DFT results

Q: What does hybrid DFT (HSE06) give for a vacancy of O in MgO (Fm-3m) (charge +1, spin 1/2, about Oh symmetry, nucleus: Mg with 5 O at 2.01 to 2.09 Å, with the most spin, mean of 6 alike) (remark: the isotropic part lacks core polarization)?
A: The isotropic hyperfine constant a(²⁵Mg) is -10.3 MHz and the ²⁵Mg axial hyperfine parameter b (A∥ = a + 2b) is -1.35 MHz.